{"compound": "gas-phase reaction Te(OMe)2 + H2O → Te(OH)(OMe) + MeOH", "method": "transition-state theory on ωB97M(2)//PBE0-D3(BJ)", "remark": "not checked against measurements; the barrier from the reactants' complex may be much higher", "log10 of the rate per molecule in s⁻¹ under 100 Pa of the co-reactant (200 °C)": -4.1, "log10 of the rate per molecule in s⁻¹ under 100 Pa of the co-reactant (300 °C)": -3.0, "log10 of the rate per molecule in s⁻¹ under 100 Pa of the co-reactant (400 °C)": -2.2}
{"compound": "the aqueous cleavage of the Si-Si bond of SiH2(SiH3)-SiH3 (a cluster model of silicon) by HF2⁻ with NH4⁺", "system": "3 further explicit waters, etchant at 1 mol/L, its parts already together, an alternative to the lowest path found, direct path with no adduct", "method": "PBE0-D3(BJ)/SMD//B3LYP-D4", "remark": "this method missed its lab check", "Gibbs energy barrier at 25 °C (largest rise from the reactants or any minimum reached first) [kJ/mol]": 111.0}
{"compound": "α-quartz O2Si", "system": "nearest-neighbor V_Si–F_O pair, charge 0, spin 1/2, about C1 symmetry, nucleus: Si with 4 O at 1.61 to 1.62 Å, 3.29 Å from the atom with the most spin", "method": "PBEsol on HSE06 geometries", "net spin on the atom (in its Voronoi cell) [electrons]": 0.001}
{"compound": "one Ar atom on free-standing monolayer h-BN with a four-atom hole (one N and its three neighbours) whose 6 rim atoms each carry one H", "system": "at the saddle point for passage through the sheet", "method": "r²SCAN+rVV10", "largest displacement of an atom of the sheet [Å]": 1.34, "deformation energy of the sheet [eV]": 0.71, "net spin moment [μB]": 0.00}
{"compound": "hydrogen-occupied oxygen vacancy (one H) in a-In-Ga-Zn-O, metal atomic ratio In:Ga:Zn = 2:1:1", "system": "q = -1, H–Ga = 1.60 Å, H–In = 2.10 Å, nearest O at 2.60 Å from H", "method": "r2SCAN", "remark": "a learned potential made the glass; this method's wavenumbers just missed their lab check", "highest harmonic wavenumber of H [cm-1]": 1752, "Bader charge of H [e]": -0.47}
{"compound": "O3≡Ge• dangling bond near the GeO2/Ge(001) interface", "system": "depth 3.6 Å in a-GeO2 from interface 2, Fermi level at the Ge valence-band maximum, referenced to H2 molecules", "method": "r2SCAN", "remark": "one site in one model; not checked against measurements", "formation energy from the H-passivated site (charge 0) [eV]": 1.20, "formation energy from the H-passivated site (charge -1) [eV]": 1.54}
{"compound": "amorphous HfO2 surface bearing 6.7 OH groups per nm²", "system": "reaction [C4H9O3P]H* + MoO2Cl2 → [C4H9O3P]MoOCl2(OH)* at a full inhibitor layer of butylphosphonic acid (bound by BuPO3H2 + OH* → PC4H10O3* + H2O; 3.3 per nm²), less one molecule per cell,, 1.19 nm² surface unit cell", "method": "HSE06-D3(BJ)//r²SCAN+rVV10", "remark": "not checked against measurements; one patch of a glass that a learned potential made", "transition-state energy (relative to the separated reactants) [eV]": 0.29, "activation barrier (from the adsorbed state) [eV]": 1.55, "reaction energy (from the separated reactants to the adsorbed products) [eV]": -0.97}
{"compound": "Hf0.5Zr0.5O2 in the tetragonal P42/nmc structure with Mg replacing 3.12% of the cations, charge-balanced by vacancies on 1.56% of the O sites", "system": "coherent with the (001) plane of the polar phase at -2% biaxial strain, in its own most stable orientation, one SQS supercell (Zr16Hf15MgO63)", "method": "PBEsol", "remark": "the same calculation in r2SCAN+rVV10 missed its lab check", "energy relative to the polar Pca21 film [meV per formula unit]": 27.1}
{"compound": "reaction Co(Me-amd)2* → Co(Me-amd)* + Me-amd* on Co/Si-terminated CoSi(100)", "system": "Me-amd: N,N'-dimethylacetamidinate", "method": "RPBE//rev-vdW-DF2", "remark": "the barrier may be far too high, as the path may not begin at the reactant's lowest pose; DFT didn't follow the whole path", "activation barrier from the adsorbed reactant [eV]": 1.76, "energy of the transition state relative to the gas-phase reactant [eV]": -0.67}
{"compound": "the reaction OH* → H* + O* on Si-terminated Mo5Si3(110)", "method": "r²SCAN+rVV10//rev-vdW-DF2", "remark": "not checked against measurements", "reaction energy (each species adsorbed separately) [eV]": -0.75}
{"compound": "O interstitial in amorphous Ga-Zn-O (Ga:Zn = 1:5)", "system": "at a site where it rests at charge 0 as a peroxide ion, with O bonded to Ga at 1.93 Å, Zn at 2.03 Å, Zn at 2.18 Å, and O bonded to Zn at 2.07 Å, Ga at 2.25 Å", "method": "HSE06 (relaxed in HSE06)", "remark": "a learned potential made the glass; not checked against measurements, and a related check on crystals missed; one site in one model", "effective correlation energy U [eV]": -0.06}
{"compound": "homolytic cleavage of the Lu–H bond in gaseous LuH", "method": "CCSD(T)//ωB97X-D3(BJ)", "remark": "not checked against measurements; includes a large, rough spin-orbit shift; an atom's spin-orbit lowering may be too small", "bond dissociation energy at 0 K [eV]": 3.16}
{"compound": "wurtzite-type AlN with magnesium substituted on 4.17% and hafnium on 4.17% of the cation sites", "system": "fully relaxed, single Al44Mg2Hf2N48 SQS", "method": "r²SCAN+rVV10", "effective coordination number of Al": 4.0, "mean bond length of Al [Å]": 1.893, "effective coordination number of Mg": 4.0, "mean bond length of Mg [Å]": 2.041, "effective coordination number of Hf": 4.0, "mean bond length of Hf [Å]": 2.030}
{"compound": "bulk cobalt", "space_group": "P63/mmc", "system": "etch reaction Co(s) + 2 CO(g) → Co(CO)2(g)", "method": "rev-vdW-DF2//r²SCAN+rVV10", "remark": "only r2SCAN+rVV10 has a lab check's verdict", "overall reaction energy per atom removed [eV]": 0.99}
{"compound": "monoclinic Ga2O3", "system": "Na_Ga, octahedral Ga site, -2 charge state, free-carrier scattering neglected, defect concentration 1×10²⁰ cm⁻³, directionally averaged", "method": "PBEsol (partly with r²SCAN force constants) + T-matrix and Boltzmann transport", "remark": "the same calculation in r2SCAN missed its lab check on dopants that give free carriers; the defect's scattering is probably a little low", "lattice thermal conductivity at 300 K (with only the defect's force-constant change) [W/(m K)]": 14.5}
{"compound": "indium zinc oxide (amorphous, 2 In per 1 Zn)", "system": "O atom (bonded to 4 In; 2.85 Å from the defect) at interstitial H (charge -1; as a hydroxyl; nearest metals In at 2.6 Å, Zn at 2.7 Å, In at 2.7 Å, In at 2.7 Å and Zn at 2.8 Å)", "method": "HSE06 on r²SCAN geometries", "remark": "such values missed their lab check; a learned potential made the glass; it may ionize in a larger cell; metals trap two of the electrons, and in HSE06 such forms are almost never as stable as charge +1", "quadrupole coupling C_Q of ¹⁷O [MHz]": 1.85}
{"compound": "bare Mo(110) vs. amorphous Si3N4 (4.3 nm⁻² NH2, 4.3 nm⁻² NH)", "system": "initial uptake of bis(ethylbenzene)molybdenum after the inhibitor aniline (100 Pa; a layer with a one-molecule gap in each cell wherever it stays), precursor supplied at 10 Pa", "method": "transition-state theory on rev-vdW-DF2//r²SCAN+rVV10 (no better than guessing on published processes)", "remark": "this method missed its lab check on sticking probabilities; first steps on ideal surfaces, not a film's selectivity; one patch of a glass that a learned potential made; the slab has a lower form; this approach missed its lab check on selectivity; uptake on Mo(110) may be too high; uptake on Si3N4 is rough", "log10 of the uptake rate on Mo(110) over that on Si3N4 (150 °C)": 19.3, "log10 of the uptake rate on Mo(110) over that on Si3N4 (250 °C)": 16.9, "log10 of the uptake rate on Mo(110) over that on Si3N4 (350 °C)": 15.3}
{"compound": "dissociative electron ionisation of isolated Ru(CO)3(PF3) (products: Ru(CO)3, PF3⁺, 2 e⁻)", "method": "ωB97M-V//ωB97X-D3(BJ)", "remark": "not checked against measurements", "thermochemical threshold energy at 0 K [eV]": 13.09}
{"compound": "bare Mo(110)", "system": "surface Mo atom (bonded to H and 10 Mo, and to C of the adsorbate; level with the adsorbate-free surface's top heavy atom) beside intact adsorbed C2H4, coverage 0.89 per nm²", "method": "r²SCAN+rVV10", "remark": "at best metastable, as a reacted form is lower", "bond length Mo-H [Å]": 2.04, "shortest bond length Mo-Mo [Å]": 2.66, "longest bond length Mo-Mo [Å]": 3.13, "bond length Mo-C (to the adsorbate) [Å]": 2.37}
{"compound": "the reaction CH3C(C)CH* → CH2C(C)CH* + H* on N-terminated ε-TaN(10-11)", "method": "r²SCAN+rVV10//rev-vdW-DF2", "remark": "not checked against measurements", "reaction energy (each species adsorbed separately) [eV]": -0.21}
{"compound": "H-covered 4H-SiC(0001)", "system": "reaction SiCl2(g) + H* → SiHCl2* (insertion in a surface bond) at a surface Si atom, 0.98 nm² cell", "method": "ωB97M-V//r²SCAN+rVV10 with a CCSD(T) cluster correction", "remark": "not checked against measurements", "adsorption energy before reaction (negative if bound) [eV]": -0.27, "reaction energy (from the separated reactants to the product) [eV]": -1.27}
{"compound": "fluorine interstitial defect in amorphous In-Ga-Zn oxide of metal composition In:Ga:Zn = 5:1:6", "system": "fluoride site at q = -1, bond lengths F–Zn 2.07 and 2.11 Å, F–In 2.20 Å, E_F at the CBM, relative to ½F2", "method": "HSE06", "remark": "a learned potential made the glass; not checked against measurements; one site in one model", "formation energy (charge -1) [eV]": -3.15}
{"compound": "Ru(CH3)Cl3* → RuCl3* + CH3* on Ru(0001)", "method": "rev-vdW-DF2", "remark": "this method missed its lab check; further bonds break past the saddle", "activation barrier from the adsorbed reactant [eV]": 0.46}
{"compound": "P3Sn4", "space_group": "R-3m, #166", "system": "r2SCAN lattice parameters and atomic positions", "method": "PBEsol", "mean Fermi velocity [×10⁵ m/s]": 8.87}